First-principles data

We ran DFT-r2SCAN on Cr7Se8 in C2/m and found that its largest atomic magnetic moment is 3.61 μB, its saturation magnetization is 1.03 T, its magnitude of the spin polarisation of the Fermi-level density of states is 100 % and its energy of the lowest non-ferromagnetic order relative to the ferromagnetic state is 33 meV per magnetic atom.
When Zr₅Sn₃C in P6₃/mcm, hexagonal is calculated with DFT-r2SCAN, the G-modulus is 76 GPa and the E-modulus is 189 GPa.
We ran r2SCAN+U on Ba₂CoTeO₆ in C2/m, monoclinic and found that its volume per atom is 14 Å^3/atom.
When phosphorus replacing tin in Sn₃GeO₈ in Immm, orthorhombic is calculated with a hydrogen-like model (on r2SCAN's band mass) (remark: a hydrogen-like estimate), the depth of the deepest CTL from the closest band edge (HSE06 hybrid functional) is 0.02 eV and the ionisation energy of the P donor (E_CBM − ED) from HSE06 is 0.02 eV.